{"formula": "trigonal Ag3O", "sg": "P-31m, No. 162", "xc": "r2SCAN+rVV10, from the optical spectrum", "intraband plasma frequency [eV]": 1.92}
{"formula": "hexagonal ZnAl", "sg": "P6_3/mmc, No. 194", "xc": "r2SCAN, from the optical spectrum", "intraband plasma frequency [eV]": 7.97}
{"formula": "C1b MnPtSb", "xc": "r2SCAN, from the optical spectrum", "intraband plasma frequency [eV]": 5.29}
{"formula": "cubic Na4Li7MgSn4", "sg": "P-43m, No. 215", "xc": "r2SCAN, from the optical spectrum", "intraband plasma frequency [eV]": 4.14}